First-principles data

Q: What does HISS give for KYSe2 [R-3m, No. 166]?
A: The calculated direct band gap is 4.157 eV.

Task: estimate the hybrid DFT (HSE06) result for Na2LiInI4 [I4/mmm, No. 139].
Answer: calculated direct band gap 2.225 eV

Task: estimate the DFT-PBEsol result for LaY4 [I4/m].
Answer: incompressibility 39 GPa

Task: estimate the DFT-PBEsol result for Ra2YMoO6 [Fm-3m, No. 225] (+1.5% biaxial strain in the (001) plane) (remark: without LO-TO splitting).
Answer: highest optical phonon frequency at Γ 733 cm-1